With r2SCAN+U+rVV10, we obtain for monoclinic NaNi3O6 [C2/m] a G-modulus of 46.7 GPa and a modulus of elasticity of 117 GPa.
Calculations on cubic V2MoIn [Fm-3m] with r²SCAN yield a G-modulus of 65 GPa and a modulus of elasticity of 170 GPa.
Calculations on tetragonal Ba2ZrMoO6 [I4/mmm] with r2SCAN+U yield a G-modulus of 89 GPa and a modulus of elasticity of 226 GPa.
Calculations on rhombohedral W2OsC [R-3m] with r²SCAN yield a G-modulus of 183 GPa and a modulus of elasticity of 466 GPa.
Calculations on triclinic Y2ScZrO5N [P1] with r²SCAN yield a G-modulus of 77 GPa and a modulus of elasticity of 200 GPa.
With GGA-PBEsol, we obtain for Ta12CrAl5C6 [P-62m] a G-modulus of 123 GPa and a modulus of elasticity of 308 GPa.
With r²SCAN, we obtain for triclinic In7Pa3O18 [P-1] a G-modulus of 58 GPa and a modulus of elasticity of 154 GPa.
With r²SCAN, we obtain for hexagonal Hf2Zr2Mn3 [P6/mmm] a G-modulus of 53 GPa and a modulus of elasticity of 133 GPa.
Calculations on rhombohedral MoBO3 [R-3c] with r²SCAN yield a G-modulus of 77 GPa and a modulus of elasticity of 205 GPa.
Calculations on monoclinic VCrCo2Si2 [P2_1/m] with GGA-PBEsol yield a G-modulus of 121 GPa and a modulus of elasticity of 307 GPa.
With r2SCAN+rVV10, we obtain for monoclinic K3Mn5Al2O14 [Cm] a G-modulus of 39 GPa and a modulus of elasticity of 102 GPa.
With r²SCAN, we obtain for CuCrO4 [Cmcm] a G-modulus of 41 GPa and a modulus of elasticity of 106 GPa.